Calculated properties

Task: estimate the r2SCAN+rVV10 result for (tert-butylimido)tris(dimethylamido)tantalum adsorbed on amorphous SiO2 with 4.1×10¹⁴ OH/cm² (1.45 nm² cell) (remark: one patch of a glass that a learned potential made; the slab has a lower form).
Answer: change in the cell's dipole moment on adsorption (positive if its positive end points outward) 0.39 e Å, zero-point correction to the adsorption energy 0.03 eV and harmonic entropy of adsorption (250 °C, 1 bar) -236 J/(mol K)